Computed values

Crystal, Symmetry, Method, Harmonic mean of the directional hole effective masses [m₀]
LiAuCl2, #166, DFT (PBE), 1.029